crystal & system & functional & remark & result \\
\hline
bare W(110) & Sn atom (bonded to 4 N, and to 3 W of the surface) of intact adsorbed Sn(NMe2)4, coverage 0.88 per nm² & RPBE ΔSCF on r²SCAN+rVV10 geometries & its lab check passed, but had no case like this; its calibration, in a metal, may not carry over; at best metastable, as a reacted form is lower & core-level Sn 3d5/2 binding energy (from the Fermi level, calibrated to one measured line) 485.44 eV \\
(0001) face of wurtzite-structure ZnO after hydroxylation, carrying 5.6 OH bridges per nm² & Sn atom (in C2H7O3Sn; bonded to 3 O, and to 2 O of the surface) of the adsorbed product of the step O-Sn(OMe)3* + H2O → O-Sn(OH)(OMe)2* + MeOH (earlier: Sn(OMe)4 monomer binds at O-H and loses OMe as MeOH), adsorption density 0.92 nm⁻² & HSE06 ΔSCF on r²SCAN+rVV10 geometries & its lab check passed, but had no case like this; the slab has an unscreened polarization field; the slab's own field lowers the top's lines by roughly 0.2 eV against the substrate's; its calibration, in a metal, may not carry over; the product may have lower forms & core-level Sn 3d5/2 binding energy (from the vacuum level of the adsorbate-free surface, calibrated to one measured line) 489.90 eV \\